First-principles data

MS2 gives diaspore (AlO(OH)) an elastic modulus C33 of 254 GPa, an elastic modulus C44 of 96.0 GPa and an elastic modulus C66 of 126 GPa.
r2SCAN+U gives V6O13 in C2/m an elastic modulus C33 of 275 GPa, an elastic modulus C44 of 62.1 GPa and an elastic modulus C66 of 54.1 GPa.